Computed values

| compound | system | method | remark | energy relative to the polar form [meV per 5-atom cell] |
|---|---|---|---|---|
| In2S2Se quintuple layer of α-In2Se3 type (S-In-Se-In-S from the top) | in a form with sixfold metals and the middle anion centred (AbCaB), on its own relaxed lattice | r2SCAN+rVV10 | not checked against measurements | -69.44 |
| an α-In2Se3-type monolayer of Al2SSe2 (Se-Al-S-Al-Se from the bottom) | in a form with sixfold metals and the middle anion off-centre, on the polar form's lattice | DFT (LDA) | not checked against measurements | 122.72 |
| an α-In2Se3-type monolayer of In2SSe2 (S-In-Se-In-Se from the bottom) | the polar form is the one with its fourfold metal below, in a form with sixfold metals and the middle anion off-centre, on its own relaxed lattice | DFT (LDA) | not checked against measurements | -80.75 |
| an α-In2Se3-type monolayer of Ga2SSe2 (Se-Ga-S-Ga-Se from the bottom) | in a form with both metals fourfold, on its own relaxed lattice | DFT (LDA) | not checked against measurements | 74.57 |
| α-In2Se3-type monolayer of In2SeTe2 (Se-In-Te-In-Te from the bottom) | the polar form is the one with its fourfold metal below, in a form with sixfold metals and the middle anion off-centre, on the polar form's lattice | r2SCAN+rVV10 | not checked against measurements; rough, as the gap is nearly or fully closed | -1.87 |
| 1L Al2Se2Te (α-In2Se3 prototype, bottom→top Se-Al-Se-Al-Te) | also polar but AbBaC-stacked, fixed at the polar form's lattice parameter, the polar form having its fourfold metal underneath | DFT-PBEsol | not checked against measurements; the gap closes away from the polar form, so it's sensitive to the k-mesh | 10.23 |
| monolayer of AlInSe3 adopting the α-In2Se3 structure, layer sequence Se–In–Se–Al–Se from top to bottom | also polar but AbBaC-stacked, relaxed at its own lattice parameter, the polar form meaning the one with its fourfold metal underneath | DFT (LDA) | not checked against measurements | -2.44 |
| an α-In2Se3-type monolayer of Ga2Se2Te (Se-Ga-Se-Ga-Te from the bottom) | the polar form is the one with its fourfold metal below, in a form with sixfold metals and the middle anion centred (AbCaB), on its own relaxed lattice | DFT-r2SCAN | not checked against measurements; the gap closes away from the polar form, so it's sensitive to the k-mesh | 491.60 |